DFT results

AlNbC2 [P-6] was studied in PET-OMat-S (machine-learned potential), where its volume equals 11.8 Å³ per atom.
Ni2GaSb [Pmn21, #31] was studied in PBEsol, where its lattice constant a equals 3.666 Å, its lattice constant b equals 5.512 Å, its lattice constant c equals 5.834 Å, its density equals 8.701 g/cm³ and its mean distance to the nearest neighbour equals 2.421 Å.
WMo3S8 [Pmm2, #25] was studied in HSE06@PBE, where its calculated smallest direct gap equals 2.004 eV.
Within WC, RuNi2Cu [R3m, #160] is found to have a net magnetic moment of 0.16 μB per atom.
FeIr [R-3m, #166] (+1.5% equibiaxial strain in (0001)) was studied in PET-OMat-S (machine-learned potential), where its energy relative to the unstrained cell equals -1.456 meV/atom and its mean in-plane stress, positive in tension equals -0.458 GPa.
InPS2Te2 [C2, #5] (-2% equibiaxial strain in (001)) was studied in PBE+D3(BJ) (remark: doubtful), where its lattice constant b equals 9.333 Å.
Within MACE-MPA-0 (machine-learned potential), Ta3Si4C5Ge2 [Cm, #8] is found to have a shear modulus (Hill average) of 68.08 GPa, a Young's modulus (Hill average) of 174.3 GPa, a Poisson's ratio (Hill average) of 0.280, a longitudinal speed of sound in a polycrystal of 5.251 km/s, a transverse speed of sound in a polycrystal of 2.903 km/s and an elastic Debye temperature of 413.5 K.
In the lab, BiOCl (P4/nmm) shows a smallest direct gap of 3.5 eV (298 K, optical absorption). Within LDA, bismuth(III) oxychloride [Pnma, #62] is found to have a calculated smallest direct gap of 3.196 eV.